Simulation summary

When an In atom (with a share of the trapped electrons; neighbours O at 2.13, 2.13, 2.18 and 2.54 Å; nearest metal Ga at 2.62 Å; 1.84 Å from the defect) at an O vacancy holding one H (charge -1; as H on metal; the missing O was bonded to 1 In and 2 Ga; nearest metals Ga at 1.7 Å, In at 1.8 Å, Ga at 2.1 Å, Ga at 3.0 Å and Ga at 3.5 Å) in amorphous In-Ga-Zn oxide (In:Ga:Zn = 2:3:1) is calculated with r2SCAN ΔSCF (remark: not checked against measurements; a learned potential made the glass; the structure isn't a minimum in HSE06; metals trap two of the electrons, and in HSE06 such forms are almost never as stable as charge +1; includes a lasting rearrangement of the glass; without the cell's charged background, about 0.2 eV higher per unit of positive charge), the In 3d core-level binding energy shift relative to the In average in the defect-free film is -0.42 eV. We ran r2SCAN ΔSCF on C on P's site next to Se on P's site in zinc-blende InP (F-43m) (charge 0, atom: In with 1 C at 2.20 Å, 2 P at 2.58 Å and 1 Se at 2.80 Å, 2.2 Å from the defect) (remark: such values missed their lab check, which had only other elements; one k-point can split like atoms by about 0.3 eV) and found that its In 3d XPS chemical shift relative to the defect-free host is 0.04 eV, its initial-state In 3d binding-energy shift with respect to the pristine crystal is -0.02 eV and its screening contribution to the In 3d binding-energy shift with respect to the pristine crystal is 0.06 eV.